C2H8FN4O4P in #9, at 3 GPa by r2SCAN+D3(BJ) → longest distance from H to its first shell of neighbours 1.031 Å, change in volume -11.28 %
Sn3Ge3Se5Te in P4mm by DFT (r2SCAN) → calculated smallest direct gap 0.461 eV